Simulation summary

Calculations on MnB$_{4}$ (manganese boride) (Pnnm) with Meep, on r2SCAN yield a WGP extinction ratio at 365 nm of 38.9 dB and a 365 nm transmittance as a wire-grid polarizer of 62 %.
Calculations on Ag2 Ge1 Hg1 Te4 (I-4) with Meep, on r2SCAN+rVV10 with the gap of HSE06 yield a WGP extinction ratio at 365 nm of 18.4 dB and a 365 nm transmittance as a wire-grid polarizer of 70 %.
With Meep, on r2SCAN with the gap of G0W0@r2SCAN, we obtain for ScTaIr2Sb2 (No. 122) (gap: G0W0, wavelength: 365, period: 100, width: 30, height: 150) a WGP extinction ratio at 365 nm of 50.9 dB and a 365 nm transmittance as a wire-grid polarizer of 57 %.
Calculations on Y$_{3}$InAs$_{4}$ (yttrium indium arsenide) (Pm-3m) with Meep, on r2SCAN yield a WGP extinction ratio at 365 nm of 31.3 dB and a 365 nm transmittance as a wire-grid polarizer of 65 %.
With Meep, on r2SCAN, we obtain for Tm$_{6}$TaO$_{12}$ (thulium tantalum oxide) (R-3) a WGP extinction ratio at 365 nm of 0.2 dB and a 365 nm transmittance as a wire-grid polarizer of 96 %.
Calculations on the W-Ir-Al compound W$_{4}$IrAl$_{2}$ (I4/mmm) (gap: HSE06, wavelength: 365, period: 100, width: 30, height: 150) with Meep, on r2SCAN yield a WGP extinction ratio at 365 nm of 37.6 dB and a 365 nm transmittance as a wire-grid polarizer of 65 %.
With Meep, on r2SCAN with the gap of HSE06, we obtain for MgV2Pt3Ge3 (Imm2) (gap: HSE06, wavelength: 365, period: 100, width: 30, height: 150) a WGP extinction ratio at 365 nm of 45.9 dB and a 365 nm transmittance as a wire-grid polarizer of 61 %.
With Meep, on r2SCAN, we obtain for Ag4 Ge1 Li5 Sb2 (P3m1) a WGP extinction ratio at 365 nm of 42.9 dB and a 365 nm transmittance as a wire-grid polarizer of 62 %.
With Meep, on r2SCAN+U with the gap of HSE06, we obtain for Sr$_{4}$V$_{4}$O$_{11}$ (strontium vanadium oxide) (Pm) a WGP extinction ratio at 365 nm of 3.4 dB and a 365 nm transmittance as a wire-grid polarizer of 77 %.
With Meep, on r2SCAN+rVV10 with the gap of HSE06, we obtain for CdSb2Se2S2 (R-3m) (gap: HSE06, wavelength: 365, period: 100, width: 30, height: 150) a WGP extinction ratio at 365 nm of 51.7 dB and a 365 nm transmittance as a wire-grid polarizer of 58 %.
With Meep, on r2SCAN+rVV10 with the gap of HSE06, we obtain for YScSnSe$_{4}$ (yttrium scandium tin selenide) (R3m) a WGP extinction ratio at 365 nm of 46.5 dB and a 365 nm transmittance as a wire-grid polarizer of 56 %.
With Meep, on r2SCAN+rVV10, we obtain for the Re-Ir compound ReIr$_{2}$ (P6$_{3}$/mmc) a WGP extinction ratio at 365 nm of 41.2 dB and a 365 nm transmittance as a wire-grid polarizer of 68 %.
With Meep, on r2SCAN, we obtain for CaLaBeAl3Si4 (P3m1) a WGP extinction ratio at 365 nm of 45.1 dB and a 365 nm transmittance as a wire-grid polarizer of 61 %.
With Meep, on r2SCAN, we obtain for W$_{2}$AlSi$_{3}$ (tungsten aluminum silicide) (P4mm) a WGP extinction ratio at 365 nm of 36.8 dB and a 365 nm transmittance as a wire-grid polarizer of 58 %.
Calculations on Sm$_{3}$ThP$_{4}$ (samarium thorium phosphide) (Cmmm) with Meep, on r2SCAN yield a WGP extinction ratio at 365 nm of 23.4 dB and a 365 nm transmittance as a wire-grid polarizer of 67 %.
Calculations on CaPtGa (Pnma) with Meep, on r2SCAN yield a WGP extinction ratio at 365 nm of 23.1 dB and a 365 nm transmittance as a wire-grid polarizer of 65 %.
Calculations on Al3 Ca1 Mg1 P1 Si3 Sr1 (Pm) with Meep, on r2SCAN with the gap of HSE06 yield a WGP extinction ratio at 365 nm of 55.9 dB and a 365 nm transmittance as a wire-grid polarizer of 59 %.
With an index that was given by hand, we obtain for TiWRe2 (Fm-3m) (gap: HSE06, wavelength: 365, period: 100, width: 30, height: 150) (remark: a lower bound, with an index that was given by hand) a WGP extinction ratio at 365 nm of 67.6 dB.
With Meep, on r2SCAN, we obtain for the Li-Mg-Bi compound LiMgBi (Cmmm) (gap: own, wavelength: 365, period: 100, width: 30, height: 150) a WGP extinction ratio at 365 nm of 29.4 dB and a 365 nm transmittance as a wire-grid polarizer of 65 %.
Calculations on Pt$_{3}$Se$_{4}$ (platinum selenide) (R-3m) with Meep, on r2SCAN+D4 yield a WGP extinction ratio at 365 nm of 21.9 dB and a 365 nm transmittance as a wire-grid polarizer of 65 %.
Calculations on Hf2 Os2 Pd1 Pt1 Sb4 Zr2 (Pmm2) with Meep, on r2SCAN with the gap of HSE06 yield a WGP extinction ratio at 365 nm of 54.0 dB and a 365 nm transmittance as a wire-grid polarizer of 57 %.
With Meep, on r2SCAN, we obtain for the Ta-Pt compound TaPt$_{2}$ (Immm) a WGP extinction ratio at 365 nm of 45.4 dB and a 365 nm transmittance as a wire-grid polarizer of 61 %.
Calculations on Li2CdZnBi2 (P-4m2) with Meep, on r2SCAN+rVV10 yield a WGP extinction ratio at 365 nm of 51.1 dB and a 365 nm transmittance as a wire-grid polarizer of 59 %.
With Meep, on r2SCAN, we obtain for Ni$_{3}$CoO$_{7}$ (nickel cobalt oxide) (P-1) (gap: HSE06, wavelength: 365, period: 100, width: 30, height: 150) a WGP extinction ratio at 365 nm of 24.3 dB and a 365 nm transmittance as a wire-grid polarizer of 65 %.